r2SCAN+rVV10 gives the reaction Si-H* + Si3H8 → Si-SiH(SiH3)2* + H2 on H-passivated Si(100)-2×1 with each dimer atom bonded to one H (surface cell area 1.18 nm²) a length of the new Si-Si bond in the product of 2.35 Å.